Relaxed structures from a DFT study of Mn on In's site in InAl7N8 (Cm)

They can include metastable forms and reference structures, such as a clean host or a free molecule. Learned potentials proposed many of the starting structures, and made any amorphous part.

A periodic cell (Al28In3MnN32, net moment 4 μB), relaxed in DD-RSH-CAM with forces of up to 0.12 eV/Å left:
64
Lattice="-5.0701 6.3149 5.4776 5.0701 6.3149 -5.4776 -5.1002 6.3149 -5.4806" pbc="T T T"
Al -0.04 11.043 -8.224
N -0.725 9.479 -7.44
Al -2.617 9.481 -7.315
Al -2.517 12.627 -7.304
N -0.596 12.625 -7.287
Al -2.621 15.782 -7.312
Mn -5.101 6.341 -5.47
N 1.915 6.311 -5.456
N -3.128 6.359 -5.462
Al -5.095 9.457 -5.461
N -3.155 9.487 -5.455
In 0.005 9.473 -5.482
N 2.128 9.454 -5.461
In -5.092 12.627 -5.483
N -2.981 12.635 -5.472
N -3.169 15.793 -5.456
Al -0.038 6.319 -5.444
Al -0.033 12.629 -5.432
Al -5.128 15.813 -5.444
N -0.686 7.784 -4.476
N -5.663 7.899 -4.519
Al -2.57 7.902 -4.523
Al 2.564 7.867 -4.536
N -5.743 10.916 -4.473
Al -2.539 11.062 -4.521
N -0.658 11.16 -4.455
Al -2.545 14.209 -4.521
N -5.747 14.326 -4.47
N -5.732 17.327 -4.503
N -3.191 4.717 -2.706
Al -0.026 4.757 -2.741
N 1.899 4.757 -2.729
Al -5.086 7.886 -2.728
N -3.179 7.913 -2.705
Al -0.021 7.873 -2.733
N 1.912 7.871 -2.733
Al -5.108 11.028 -2.724
N -3.184 11.038 -2.711
Al -0.018 11.08 -2.699
Al -5.11 14.225 -2.72
N -3.183 14.215 -2.709
N -0.712 6.312 -1.96
N -5.8 9.452 -1.98
N -0.679 12.624 -1.884
Al -2.498 3.151 -1.825
N -0.578 3.158 -1.823
Al -2.602 6.313 -1.824
Al -2.5 9.474 -1.821
N -0.579 9.466 -1.82
Al -7.634 12.643 -1.816
N -5.7 12.626 -1.81
Al -2.576 12.623 -1.82
N -3.144 6.31 0.032
In -5.085 9.476 -0.009
N -2.969 9.476 0.009
Al -2.505 11.055 0.943
Al -2.524 4.726 0.961
N -5.734 7.785 1.02
Al -2.528 7.9 0.955
Al -7.665 11.07 0.953
N -5.777 11.171 0.993
N -3.168 4.75 2.767
Al -5.088 7.858 2.772
N -3.172 7.887 2.759

A periodic cell (Al28In3MnN32, charge -1, net moment 5 μB), relaxed in DD-RSH-CAM with forces of up to 0.10 eV/Å left:
64
Lattice="-5.0701 6.3149 5.4776 5.0701 6.3149 -5.4776 -5.1002 6.3149 -5.4806" pbc="T T T"
Al -0.041 11.043 -8.232
N -0.728 9.476 -7.436
Al -2.619 9.476 -7.311
Al -2.511 12.63 -7.304
N -0.592 12.63 -7.283
Al -2.618 15.784 -7.311
N -2.992 6.316 -5.479
N 1.89 6.315 -5.452
N -3.161 9.48 -5.455
In -0.003 9.468 -5.483
N 2.107 9.467 -5.474
In -5.087 12.631 -5.486
N -2.975 12.63 -5.469
N -3.16 15.78 -5.455
Al -0.06 6.316 -5.441
Al -5.123 9.435 -5.436
Al -0.033 12.631 -5.431
Al -5.122 15.822 -5.435
N -0.679 7.79 -4.463
Al -2.573 7.869 -4.541
Al 2.57 7.88 -4.533
N -5.747 7.984 -4.477
N -5.746 10.938 -4.478
Al -2.54 11.052 -4.519
N -0.66 11.157 -4.463
Al -2.541 14.208 -4.518
N -5.747 14.321 -4.476
N -5.748 17.275 -4.478
Al -5.111 7.902 -2.754
N -3.188 4.72 -2.711
Al -0.021 4.752 -2.73
N 1.898 4.759 -2.715
N -3.187 7.911 -2.712
Al -0.021 7.877 -2.728
N 1.899 7.871 -2.714
Al -5.107 11.031 -2.73
N -3.188 11.033 -2.712
Al -0.026 11.092 -2.697
Al -5.108 14.229 -2.728
N -3.189 14.225 -2.712
N -0.716 6.314 -1.959
N -5.796 9.469 -1.958
N -0.716 12.629 -1.938
Al -2.501 3.16 -1.829
N -0.581 3.162 -1.817
Al -2.609 6.315 -1.831
Al -2.499 9.469 -1.829
N -0.579 9.468 -1.817
Al -7.61 12.63 -1.807
N -5.673 12.629 -1.829
Al -2.577 12.629 -1.813
N -3.143 6.314 0.03
In -5.071 9.475 -0.004
N -2.962 9.477 0.003
Mn -10.153 12.629 -0.008
Al -7.645 11.077 0.937
Al -2.502 11.065 0.944
Al -2.526 4.724 0.957
N -5.731 7.788 1.016
Al -2.526 7.904 0.956
N -5.751 11.156 1.012
N -3.17 4.748 2.76
Al -5.096 7.853 2.782
N -3.171 7.882 2.759

A periodic cell (Al28In3MnN32, charge +4), relaxed in DD-RSH-CAM with forces of up to 0.12 eV/Å left:
64
Lattice="-5.0701 6.3149 5.4776 5.0701 6.3149 -5.4776 -5.1002 6.3149 -5.4806" pbc="T T T"
Al 0.017 11.088 -8.129
N -0.709 9.521 -7.475
Al -2.591 9.501 -7.33
Al -2.526 12.629 -7.297
N -0.597 12.629 -7.269
Al -2.591 15.758 -7.33
Mn -5.08 6.316 -5.46
N -3.399 6.315 -5.471
Al -0.105 6.315 -5.462
N 1.833 6.315 -5.453
N 2.119 9.433 -5.459
N -3.154 9.492 -5.467
In -0.022 9.486 -5.484
In -5.093 12.629 -5.47
N -2.983 12.63 -5.474
N -3.154 15.767 -5.467
N -5.617 7.692 -4.66
N -5.617 17.569 -4.661
N -0.744 7.778 -4.503
Al 2.427 7.849 -4.549
Al -2.587 7.993 -4.475
N -5.736 10.887 -4.477
Al -2.535 11.088 -4.508
Al -2.535 14.171 -4.508
N -5.736 14.373 -4.478
N -0.651 11.177 -4.399
Al -0.034 4.782 -2.751
Al -0.034 7.848 -2.752
N -3.185 4.714 -2.703
N 1.912 4.764 -2.75
N -3.185 7.915 -2.703
N 1.912 7.865 -2.749
Al -5.105 11.012 -2.733
Al 0.049 10.974 -2.71
N -3.164 11.054 -2.694
Al -5.105 14.248 -2.733
N -3.164 14.205 -2.694
Al -5.054 7.857 -2.65
N -0.701 6.315 -1.952
N -5.779 9.424 -1.997
Al -7.61 12.63 -1.947
Al -2.498 3.14 -1.811
N -0.578 3.175 -1.825
Al -2.574 6.315 -1.812
Al -2.498 9.49 -1.811
N -0.579 9.454 -1.825
N -5.722 12.63 -1.825
Al -2.74 12.63 -1.779
N -0.548 12.629 -1.555
Al 0.044 3.21 -0.048
N -3.124 6.315 0.036
Al 0.043 9.421 -0.048
In -5.092 9.458 -0.007
N -2.951 9.511 0.019
Al -5.074 6.315 0.087
Al -2.514 4.714 0.936
Al -2.514 7.916 0.936
Al -2.641 11.096 0.928
Al -7.657 10.951 1.003
N -5.814 11.166 0.975
N -5.721 7.767 1.079
N -3.152 4.735 2.764
N -3.152 7.895 2.764
Al -5.021 7.97 2.767

A periodic cell (Al28In3MnN32, charge +4), relaxed in DD-RSH-CAM with forces of up to 0.10 eV/Å left:
64
Lattice="-5.0701 6.3149 5.4776 5.0701 6.3149 -5.4776 -5.1002 6.3149 -5.4806" pbc="T T T"
Mn -0.032 12.63 -10.938
Al -0.001 11.068 -8.197
N -0.724 9.514 -7.464
Al -2.512 12.63 -7.367
Al -2.61 9.496 -7.328
N -0.591 12.63 -7.285
Al -2.61 15.763 -7.328
N -3.22 6.315 -5.465
Al -0.041 6.315 -5.469
N 1.888 6.315 -5.451
Al -5.074 9.467 -5.505
N -3.152 9.479 -5.462
In -0.017 9.467 -5.509
N 2.1 9.466 -5.452
N -2.926 12.63 -5.46
Al -5.074 15.792 -5.505
N -3.152 15.781 -5.462
N -5.678 7.843 -4.576
N -5.678 17.416 -4.576
N -0.723 7.786 -4.493
Al -2.601 7.92 -4.508
Al 2.507 7.866 -4.548
N -5.71 10.888 -4.467
Al -2.608 11.008 -4.472
Al -2.608 14.251 -4.472
N -5.71 14.372 -4.467
N -0.699 11.257 -4.406
N -3.184 4.725 -2.709
Al -0.01 4.751 -2.748
N 1.914 4.761 -2.748
Al -5.071 7.877 -2.719
N -3.184 7.905 -2.708
Al -0.01 7.878 -2.748
N 1.914 7.869 -2.748
Al -5.104 11.026 -2.705
N -3.178 11.043 -2.678
Al 0.023 11.047 -2.651
Al -5.104 14.234 -2.705
N -3.178 14.217 -2.678
N -0.667 6.315 -1.975
N -5.794 9.43 -1.987
Al -2.571 6.315 -1.85
Al -7.632 12.63 -1.869
Al -2.503 3.169 -1.814
N -0.58 3.165 -1.829
Al -2.503 9.461 -1.814
N -0.58 9.464 -1.829
N -5.719 12.63 -1.811
Al -2.638 12.63 -1.782
N -0.632 12.63 -1.736
Al -4.997 6.315 -0.024
N -3.083 6.315 0.023
In -0.121 6.315 0.005
In -5.087 9.477 -0.032
N -2.97 9.478 0.026
Al -2.564 11.079 0.929
Al -2.519 4.711 0.968
Al -2.519 7.919 0.968
Al -7.672 11.024 0.97
N -5.793 11.159 0.985
N -5.769 7.688 1.072
N -3.166 4.74 2.76
Al -5.047 7.898 2.827
N -3.166 7.89 2.761

A periodic cell (Al28In3MnN32, charge -2, net moment 4 μB), relaxed in DD-RSH-CAM with forces of up to 0.20 eV/Å left:
64
Lattice="-5.0701 6.3149 5.4776 5.0701 6.3149 -5.4776 -5.1002 6.3149 -5.4806" pbc="T T T"
Al -0.056 11.046 -8.201
N -0.727 9.477 -7.397
Al -2.616 9.479 -7.297
Al -2.512 12.629 -7.292
N -0.595 12.63 -7.251
Al -2.612 15.789 -7.315
N -2.957 6.329 -5.478
Al -0.073 6.316 -5.454
N 1.87 6.315 -5.453
N 2.116 9.462 -5.482
N -2.971 12.624 -5.457
In -5.085 12.664 -5.484
Al -5.119 9.422 -5.441
N -3.154 9.482 -5.446
In 0.003 9.484 -5.439
Al -0.022 12.623 -5.398
N -3.105 15.758 -5.45
N -0.681 7.78 -4.475
Al -2.578 7.872 -4.538
Al 2.587 7.866 -4.544
N -5.733 7.955 -4.503
N -5.73 10.943 -4.501
Al -2.523 11.053 -4.497
Al -2.528 14.202 -4.511
N -5.734 14.374 -4.497
N -0.641 11.163 -4.403
N -5.809 17.282 -4.398
Al -5.122 7.88 -2.775
N -3.195 4.72 -2.717
Al -0.029 4.748 -2.724
N 1.88 4.759 -2.694
N -3.209 7.894 -2.719
Al -0.033 7.855 -2.741
N 1.899 7.866 -2.716
Al -5.112 11.03 -2.747
N -3.2 11.031 -2.706
N -3.206 14.234 -2.717
Al -5.116 14.255 -2.742
Al 0.008 11.089 -2.551
N -0.721 6.3 -1.957
N -5.791 9.462 -1.983
N -0.77 12.69 -1.96
N -0.636 9.395 -1.858
Al -2.505 3.157 -1.836
N -0.586 3.166 -1.822
Al -2.612 6.314 -1.835
Al -2.519 9.45 -1.838
Al -7.606 12.62 -1.812
N -5.667 12.635 -1.849
Al -2.602 12.641 -1.814
Mn 0.048 12.486 -0.081
N -3.13 6.322 0.027
In -5.091 9.473 -0.02
N -2.985 9.487 -0.003
Al 0.011 9.637 -0.027
Al -2.508 4.725 0.939
Al -2.512 7.928 0.948
Al -7.643 11.073 0.921
N -5.717 7.793 1.017
Al -2.531 11.069 0.961
N -5.745 11.155 1.011
N -3.12 4.746 2.726
Al -5.098 7.867 2.779
N -3.164 7.887 2.76

A periodic cell (Al28In3MnN32, charge +4, net moment 4 μB), relaxed in DD-RSH-CAM:
64
Lattice="-5.0701 6.3149 5.4776 5.0701 6.3149 -5.4776 -5.1002 6.3149 -5.4806" pbc="T T T"
Mn -0.036 12.63 -10.934
Al 0.004 11.07 -8.197
N -0.718 9.514 -7.468
Al -2.513 12.63 -7.366
Al -2.604 9.492 -7.328
N -0.591 12.63 -7.288
Al -2.604 15.767 -7.328
N -3.225 6.315 -5.466
Al -0.05 6.315 -5.464
Al -5.073 9.466 -5.506
N -3.151 9.482 -5.465
In -0.019 9.471 -5.509
N 2.098 9.464 -5.452
N -2.927 12.63 -5.462
Al -5.073 15.793 -5.506
N -3.151 15.778 -5.465
N 1.878 6.315 -5.446
N -5.682 7.84 -4.58
N -5.682 17.419 -4.58
N -0.726 7.789 -4.493
Al -2.604 7.923 -4.508
Al 2.5 7.865 -4.547
N -5.713 10.887 -4.469
Al -2.606 11.01 -4.473
Al -2.606 14.249 -4.473
N -5.713 14.372 -4.469
N -0.698 11.254 -4.408
Al -0.01 4.752 -2.751
Al -0.01 7.877 -2.751
N -3.179 4.721 -2.706
N 1.914 4.758 -2.745
Al -5.066 7.875 -2.72
N -3.179 7.908 -2.706
N 1.915 7.872 -2.745
Al -5.101 11.027 -2.708
N -3.175 11.045 -2.678
Al 0.024 11.05 -2.653
Al -5.101 14.233 -2.708
N -3.175 14.215 -2.678
N -0.671 6.315 -1.976
N -5.788 9.43 -1.991
Al -7.629 12.63 -1.867
Al -2.499 3.165 -1.812
N -0.577 3.165 -1.831
Al -2.574 6.315 -1.849
Al -2.499 9.465 -1.812
N -0.577 9.465 -1.831
N -5.716 12.63 -1.811
Al -2.641 12.63 -1.775
N -0.633 12.63 -1.724
Al -5.001 6.315 -0.022
N -3.085 6.315 0.025
In -0.122 6.315 0.005
In -5.089 9.473 -0.031
N -2.972 9.48 0.026
Al -2.57 11.08 0.931
Al -2.521 4.709 0.967
Al -2.521 7.921 0.967
Al -7.674 11.022 0.969
N -5.796 11.155 0.985
N -5.768 7.69 1.07
N -3.164 4.742 2.76
Al -5.045 7.895 2.825
N -3.164 7.888 2.76

A periodic cell (Al28In3MnN32, charge +4), relaxed in HSE06:
64
Lattice="-5.0701 6.3149 5.4776 5.0701 6.3149 -5.4776 -5.1002 6.3149 -5.4806" pbc="T T T"
Mn -0.031 12.63 -10.937
Al 0 11.077 -8.199
N -0.715 9.517 -7.465
Al -2.523 12.63 -7.357
Al -2.606 9.491 -7.327
N -0.6 12.63 -7.281
Al -2.606 15.769 -7.327
N -3.29 6.315 -5.47
Al -0.048 6.315 -5.476
N 1.871 6.315 -5.451
N -3.156 9.48 -5.466
In -0.015 9.475 -5.503
N 2.106 9.462 -5.451
N -2.943 12.63 -5.461
N -3.156 15.779 -5.466
N -5.661 7.786 -4.606
Al 2.506 7.856 -4.551
N -5.661 17.474 -4.606
N -0.736 7.783 -4.496
Al -2.619 7.918 -4.513
N -5.708 10.889 -4.471
Al -2.601 11.014 -4.477
Al -2.601 14.245 -4.477
N -5.708 14.371 -4.471
N -0.69 11.238 -4.405
N -3.181 4.724 -2.707
Al -0.01 4.753 -2.75
N 1.917 4.757 -2.749
Al -5.07 7.868 -2.722
N -3.181 7.906 -2.707
Al -0.01 7.877 -2.75
N 1.917 7.873 -2.749
Al -5.1 11.028 -2.705
N -3.17 11.047 -2.677
Al 0.025 11.046 -2.65
Al -5.1 14.231 -2.705
N -3.17 14.212 -2.677
N -0.669 6.315 -1.967
N -5.785 9.428 -1.987
Al -7.636 12.63 -1.863
Al -2.499 3.165 -1.816
N -0.578 3.167 -1.831
Al -2.576 6.315 -1.838
Al -2.499 9.465 -1.816
N -0.578 9.462 -1.831
N -5.721 12.63 -1.814
Al -2.631 12.63 -1.774
N -0.607 12.63 -1.673
Al 0.023 3.144 -0.026
Al -5.012 6.315 -0.01
N -3.095 6.315 0.027
In -0.085 6.315 0.007
In -5.085 9.47 -0.026
N -2.964 9.483 0.026
Al 0.023 9.486 -0.026
Al -2.564 11.089 0.927
Al -2.519 4.718 0.964
Al -2.519 7.912 0.964
Al -7.689 11.026 0.965
N -5.806 11.162 0.982
N -5.76 7.707 1.072
N -3.161 4.743 2.759
Al -5.045 7.898 2.827
N -3.161 7.887 2.759
